{"compound": "gaseous Sc(OMe)3", "system": "name: trimethoxoscandium", "method": "ωB97M-V//ωB97X-D3(BJ)", "Sc(4s) character of the attached electron's orbital at the anion's equilibrium geometry [%]": 40, "Sc(3d) character of the attached electron's orbital at the anion's equilibrium geometry [%]": 30, "proportion of the added electron's orbital lying outside the occupied shells of the free atoms at the optimized anion geometry [%]": 28, "r.m.s. radius of the attached electron's orbital in the geometry-optimised anion [Å]": 2.6}